Computed values

1. AsF5 (space group P63/mmc, no. 194): r2SCAN+rVV10 mean on-site interatomic force constant (IFC) for As 905 N/m, mean on-site interatomic force constant (IFC) for F 214 N/m
2. CaLa2B10O19 (space group C2, no. 5): r2SCAN meta-GGA mean on-site interatomic force constant (IFC) for Ca 138 N/m, mean on-site interatomic force constant (IFC) for La 189 N/m, mean on-site interatomic force constant (IFC) for B 579 N/m, mean on-site interatomic force constant (IFC) for O 409 N/m